r2SCAN predicts that Ca2LaTaO6 (C2/m) (+2.25% shear strain between [100] and [010]) (remark: without LO-TO splitting) has a highest Γ-point phonon frequency of 775 cm-1.
PET-OMat-S (machine-learned potential) gives MgPSe2Br (C2/m) (remark: without LO-TO splitting) a highest Γ-point phonon frequency of 370 cm-1.